Simulation summary

Within r2SCAN, Ba3Ge4Se (P63mc) is found to have a volumetric mass density of 4.92 g/cm^3, a formation energy with respect to competing phases of 141 meV/atom and an energy of cohesion of 3.95 eV atom⁻¹.